When monoclinic Be₂H₆Mg (#5) is calculated with HSE, the net magnetic moment μ is 0.00 μB per atom.

When U4Ge2C3 (P4/mmm) is calculated with GGA-PBE, the volume per atom is 16.9 Å^3/atom.

We ran r²SCAN on hexagonal P₂TiW (#194) and found that its volume per atom is 14.8 Å^3/atom.

When tetragonal ordered Hg₀.₇₅Cd₀.₂₅Se (#121) is calculated with r2SCAN+rVV10, the mass per unit volume is 7.41 g/cm^3, the decomposition energy ΔE_d (compound minus competing phases) is 22 meV/atom and the cohesive energy per atom is 2.15 eV atom⁻¹.